First-principles data

cadmium-doped wurtzite ZnO (8.33% of cation sites), (0001) film at +2% biaxial strain, one quasi-random Zn44Cd4O48 cell by HSE06 on r2SCAN+rVV10 geometries (remark: this method missed its lab check) => computed band gap (counting any defect levels) 2.4 eV
(0001) surface of β-Si3N4 bearing 6.0 NH2 and 6.0 NH per square nanometer, band of the C-C stretch of CH2 bonded to C and Si (mixed with the rock of CH3 bonded to C; C-C stretch of CH3 bonded to C; the lower in wavenumber of 2 such; one mode per cell) at the reacting site after the step N-H* + Si(nPr)Cl3 → N-Si(nPr)Cl2* + HCl, 1.5 nm² cell by r2SCAN+rVV10 (remark: the product may have lower forms) => mean length of the stretching bonds 1.529 Å, Cartesian force constant between the bond's two atoms (along the bond) 17.2 eV/Å², share of the named motion in the band 32 %
reaction of SiHI2CH3 with HI to form SiHI3 and CH4 in the gas phase by transition-state theory with Eckart tunneling on r2SCAN-D4//ωB97X-D3(BJ) (remark: the same calculation in ωB97M-V missed its lab check on rates) => log10 of the rate constant in cm³ molecule⁻¹ s⁻¹ (100 °C, high-pressure limit) -38.1, log10 of the rate constant in cm³ molecule⁻¹ s⁻¹ (200 °C, high-pressure limit) -32.9, log10 of the rate constant in cm³ molecule⁻¹ s⁻¹ (300 °C, high-pressure limit) -29.6, log10 of the rate constant in cm³ molecule⁻¹ s⁻¹ (400 °C, high-pressure limit) -27.2
anatase TiO2 co-doped with 1 In and 1 V on Ti sites per 16 formula units, lowest arrangement found, stress-free, space group P1, the ideal anatase cell's axes a ≤ b, single domain at 0 K and fixed strain by r2SCAN+rVV10 with PBEsol's Born charges and ε∞ (remark: this method missed its lab check; the cell is polar, so this may be a frozen ferroelectric's response) => lowest principal static permittivity 27.3, middle principal static permittivity 48.7, highest principal static permittivity 93.2
single interstitial Pt atom in a-InGaZnO4, charge +2, mean over cells by r2SCAN meta-GGA (remark: not checked against measurements; a learned potential made the glass) => barrier to migrate 10 Å from its lowest site 3.25 eV
a-GaZnO (Ga:Zn = 5:1), O atom (bonded to 3 Ga and 1 Zn; 3.44 Å from the defect) at an O vacancy holding two H (charge 0; as two H on metals; the missing O was bonded to 3 Ga; nearest metals Ga at 1.8 Å, Ga at 2.1 Å, Ga at 2.2 Å, Ga at 3.1 Å and Zn at 3.4 Å) by LAK on r2SCAN geometries (remark: such values missed their lab check; a learned potential made the glass) => quadrupole coupling C_Q of ¹⁷O 1.54 MHz
Cl-covered Si(001)-2×1 with rebonded SB steps, reaction PH3(g) + Cl* → PH2* + HCl(g) (exchange with a surface group; the two bonds swap partners) at a surface Si atom that is rebonded to a step, 4.73 nm² cell by rev-vdW-DF2//r2SCAN+rVV10 (remark: not checked against measurements; a higher saddle may lie on the way; the saddle covers only a later part of the step; the saddle covers only part of the step) => reverse barrier (from the adsorbed products) 0.09 eV
amorphous In-Ga-Zn-O (In:Ga:Zn = 1:4:1), O atom (bonded to 1 Ga and 2 Zn; 3.01 Å from the defect) at an O vacancy holding one H (charge -1; as H on metal; the missing O was bonded to 1 In and 2 Ga; nearest metals In at 1.7 Å, Ga at 1.9 Å, Ga at 1.9 Å, Ga at 3.2 Å and Ga at 3.6 Å) by LAK on r2SCAN geometries (remark: such values missed their lab check; a learned potential made the glass; metals trap two of the electrons, and in HSE06 such forms are almost never as stable as charge +1) => quadrupole coupling C_Q of ¹⁷O 5.10 MHz
O-vacancy defect near the Hf0.5Zr0.5O2(100) (orthorhombic)/Al2O3 (amorphous) interface, 0.8 Å into the orthorhombic Hf0.5Zr0.5O2 from interface 1, at a site bonded to 1 Al + 1 Hf + 1 Zr by HISS (remark: one site in one model; the same calculation in HSE06 missed its lab check) => transition level above valence band of orthorhombic Hf0.5Zr0.5O2 (+2/+1) 5.18 eV, transition level above valence band of orthorhombic Hf0.5Zr0.5O2 (+1/0) 5.34 eV
low-cristobalite SiO2(101) (single-silanol coverage: 4.9 nm⁻²), band of the Si-O stretch of OH bonded to Si (mixed with the motion of the slab's own bonds; bend of OH bonded to Si; the higher in wavenumber of 2 such; 2 modes per cell) at the reacting site after the step O-SiH2I* + H2O → O-SiH2(OH)* + HI (earlier: SiH2I2 binds at O-H and loses I as HI), 1.6 nm² cell by r2SCAN+rVV10 (remark: the product may have lower forms) => mean length of the stretching bonds 1.624 Å, Cartesian force constant between the bond's two atoms (along the bond) 27.0 eV/Å², share of the named motion in the band 57 %
ZB gallium monoarsenide, As-Se pair (As_Ga–Se_As), charge +1, atom: Ga with 3 As at 2.42 to 2.45 Å and 1 Se at 2.46 Å, 2.5 Å from the defect by r2SCAN meta-GGA => Bader charge of Ga (ground state) 0.73 e, change in the Bader charge of Ga (from the perfect crystal) 0.06 e
amorphous In-Ga-Zn-O (In:Ga:Zn = 1:2:1), O atom (bonded to 3 Ga; 3.76 Å from the defect) at interstitial H (charge +1; as a hydroxyl; nearest metals Ga at 2.4 Å, Ga at 2.4 Å, Zn at 2.6 Å, Zn at 2.7 Å and In at 2.8 Å) by r2SCAN meta-GGA (remark: not checked against measurements; a learned potential made the glass; without the cell's charged background, about 0.2 eV higher per unit of positive charge; with the core hole its sign may differ) => initial-state O 1s binding-energy shift (relative to its element's mean in the defect-free film) 0.00 eV, initial-state O 1s binding-energy shift (relative to the same atom without the defect) -0.01 eV
N_O near the a-Al2O3/a-InGa3Zn2O8 interface, 0.7 Å into the amorphous Al2O3 from interface 1, at a site bonded to 3 Al by TASK (remark: one site in one model; includes a wider rearrangement of the stack; not converged with the cell's size; its depth differs with its charge; the same calculation in HSE06 missed its lab check) => effective correlation energy U (charge +2) 0.66 eV
Si_Al near the a-Al2O3/a-InGaZnO4 interface, 0.9 Å into the amorphous Al2O3 from interface 1 by HISS (remark: one site in one model; shallow levels aren't counted) => stable charge across the gap of amorphous InGaZnO4 1 e
a-InZnO (In:Zn = 1:5), Zn atom (bonded to 5 O at 2.00 to 2.16 Å), defect-free, quenched sample 3 by r2SCAN meta-GGA (remark: such values missed their lab check; a learned potential made the glass) => quadrupole coupling C_Q of ⁶⁷Zn 19.0 MHz, field-gradient asymmetry η 0.62
vitreous MgAl2O4, one triplet O2 molecule, at one cell's bottleneck, in a ring of 3 Al, 2 Mg and 5 O atoms, centred 1.61 Å from the nearest atom of the undisturbed glass, closest contact O to O 2.21 Å by r2SCAN on r2SCAN+rVV10 geometries (remark: not checked against measurements; a learned potential made the glass; bonds of the glass change; the search can miss sites where the gas takes an electron or reacts; for the intact gas, which may also react with the glass; the gas is partly an ion, which semilocal DFT favours; a lower path may be missing) => barrier to permeation (highest point of the easiest path through the glass, relative to the free gas) 3.48 eV, barrier to diffusion (highest point of the easiest path through the glass, relative to the lowest site) 2.83 eV
interphase-boundary diffusion of B along coincidence-matched Cu(111)/N-terminated WC-prototype TaN(0001), matched at 4:3 surface cells, rotated by 30°, TaN strained by -0.6% and -0.6% by DFT (PBEsol) (remark: the same calculation in r2SCAN missed its lab check; an idealized interface) => segregation energy from its most stable site in bulk Cu (negative if bound) -1.52 eV
a-InGaO (In:Ga = 1:2), O atom (of a hydroxyl; neighbours Ga at 1.86 Å (which has 5 O), In at 2.28 Å (5 O); H at 0.973 Å; 0.97 Å from the defect) at interstitial H (charge +1; as a hydroxyl; nearest metals Ga at 2.5 Å, In at 2.9 Å, In at 2.9 Å, Ga at 3.0 Å and Ga at 3.2 Å) by r2SCAN with half a core hole (remark: such values missed their lab check; a learned potential made the glass; the structure isn't a minimum in HSE06) => shift of the onset of the O K-edge absorption (relative to the same atom without the defect) 1.94 eV, shift of the centroid of the O K-edge absorption (relative to the same atom without the defect) 1.46 eV
monoclinic hafnium(IV) oxide, Se substituting for O (Se_O), threefold O site, neutral, Se relaxed off the site, 1e20 defects/cm³, averaged over directions by HSE06 (partly with r2SCAN force constants) + T-matrix and Boltzmann transport (remark: the same calculation in r2SCAN missed its lab check; the host's anharmonic force constants fit less well than usual) => lattice thermal conductivity at 300 K (free paths limited by boundaries to 20 nm) 4.52 W/(m K), lattice thermal conductivity at 300 K (free paths limited by boundaries to 100 nm) 6.65 W/(m K), lattice thermal conductivity at 300 K (free paths limited by boundaries to 1000 nm) 9.16 W/(m K)
amorphous In-Ga-Zn-O (In:Ga:Zn = 2:2:1), hydroxyl's O at interstitial H (charge +1) by LAK on r2SCAN geometries (remark: such values missed their lab check; a learned potential made the glass; some sites include a lasting rearrangement of the glass) => size of the quadrupole coupling C_Q of ¹⁷O (mean over 33 sites) 5.63 MHz, size of the quadrupole coupling C_Q of ¹⁷O (lowest of 33 sites) 2.82 MHz, size of the quadrupole coupling C_Q of ¹⁷O (highest of 33 sites) 7.25 MHz, scatter (1σ) of the size of the quadrupole coupling C_Q of ¹⁷O (over 33 sites) 0.91 MHz
Au (gold) [Fm-3m], unsupported (111) film with a thickness of 0.71 nm, made, 3 atomic layers, with 6.8 O atoms/nm² adsorbed in an ordered layer on the top face, 300 K, current along [1-21] by r2SCAN meta-GGA (remark: not checked against measurements; partly reconstructed from the ideal cut; the adsorbed layer is unstable against desorbing as molecules) => ballistic conductance per width (Fermi level shifted by -0.2 eV) 4.80 G₀/nm, ballistic conductance per width (Fermi level shifted by -0.1 eV) 4.90 G₀/nm, ballistic conductance per width (Fermi level shifted by +0.1 eV) 4.97 G₀/nm, ballistic conductance per width (Fermi level shifted by +0.2 eV) 4.96 G₀/nm
a-InZnO (In:Zn = 1:2), In atom (bonded to 6 O at 2.18 to 2.29 Å), defect-free, quenched sample 6 by r2SCAN meta-GGA (remark: such values missed their lab check, which had only other elements; a learned potential made the glass) => quadrupole coupling C_Q of ¹¹⁵In -148 MHz, field-gradient asymmetry η 0.80
hexagonal indium mononitride, Rh substituting for In (Rh_In), with chemical potentials relative to the elements of -1.58 eV for Rh and 0 eV for In by r2SCAN with HSE06 band edges (remark: an unsure finite-size correction; not converged with the cell's size; not checked against measurements) => formation energy with Fermi level at valence band top (charge +3) 2.73 eV
dissociation of adsorbed SiClF2 into adsorbed SiClF and adsorbed F on the Si-terminated (021) surface of ZrSi2 (c < a < b setting) by optB88-vdW//rev-vdW-DF2 (remark: not checked against measurements) => reaction energy (each species adsorbed separately) 0.00 eV
Ag on W's site in amorphous W50Si20N30, mean over sites by r2SCAN meta-GGA (remark: not checked against measurements; a learned potential made the glass; some hops end in hardly any well; only 2 sites gave a value; sites were chosen for an easy hop of the host's atom) => barrier to hop into a neighbouring W vacancy 0.28 eV
bare Co(0001), surface Co atom (bonded to 9 Co, and to 2 C of the adsorbate; 0.1 Å above the adsorbate-free surface's top heavy atom; one of 2 alike) beside intact adsorbed PhSH, coverage 1.19 per nm² by RPBE ΔSCF on r2SCAN+rVV10 geometries (remark: its lab check passed, but had no case like this; at best metastable, as a reacted form is lower; about the mean of a spin-split line) => core-level Co 2p3/2 binding-energy shift (relative to the substrate's own line) -0.11 eV
GaEt3 on bare Al(111), coverage 0.91 per nm², intact by r2SCAN+rVV10 (remark: at best metastable, as a reacted form is lower in r2SCAN+rVV10) => deformation energy of the surface 0.01 eV, deformation energy of the adsorbate 0.61 eV, interaction energy of the deformed adsorbate and surface -1.35 eV, nonlocal dispersion term of the adsorption energy -0.50 eV
a-GaZnO (Ga:Zn = 1:2), Zn atom (bonded to 5 O; 3.98 Å from the defect) at an O vacancy holding one H (charge -1; as H on metal; the missing O was bonded to 1 Ga and 3 Zn; nearest metals Zn at 1.8 Å, Zn at 1.9 Å, Zn at 1.9 Å, Ga at 2.3 Å and Zn at 3.2 Å) by r2SCAN meta-GGA (remark: not checked against measurements; a learned potential made the glass; metals trap two of the electrons, and in HSE06 such forms are almost never as stable as charge +1; without the cell's charged background, about 0.2 eV higher per unit of positive charge; with the core hole its sign may differ) => initial-state Zn 1s binding-energy shift (relative to its element's mean in the defect-free film) 0.08 eV, initial-state Zn 1s binding-energy shift (relative to the same atom without the defect) -0.11 eV
H-adsorbed GaN(10-10) (θ = 2.0 H/nm², initially adsorbate-free surface), reaction H(g) → H(surface), 0.99 nm² cell by rev-vdW-DF2//r2SCAN+rVV10 (remark: not checked against measurements) => mean reaction energy (from zero up to this coverage) -3.29 eV
free-standing Hf0.5Zr0.5O2 slab (parent phase: tetragonal P42/nmc, orientation: (110), cation layers: 6), indexed on a 3.6 × 3.6 × 5.2 Å cell, Hf and Zr in alternate planes, with 1 × (3 O replaced by 2 N) on each face per 26 Å² cell by PBEsol on r2SCAN+rVV10 geometries (remark: not checked against measurements; the bare film is only metastable; it may have no barrier to the lower form; only metastable) => energy change from the bare film (per 3 O replaced by 2 N, taking up NH3 and giving off H2O, negative if favorable) 4.536 eV
an extra Ir atom in amorphous LaAlO3, charge 0, mean over cells by r2SCAN meta-GGA (remark: not checked against measurements; a learned potential made the glass) => barrier to migrate 10 Å from its lowest site 1.87 eV
4H-SiC [P63mc], Mg on Si's site next to P on Si's site, 4H polytype, charge +1, spin 1, on the quasi-cubic site of Si and the quasi-cubic site of Si, about C1 symmetry, nucleus: C with 3 Si at 1.85 to 1.87 Å and 1 Mg at 2.14 Å, 3.5 Å from the atom with the most spin by PBEsol on HSE06 geometries => isotropic ¹³C hyperfine coupling a 10.2 MHz, axial ¹³C hyperfine coupling b (A∥ = a + 2b) 14.7 MHz, net spin on the atom (in its Voronoi cell) 0.327 electrons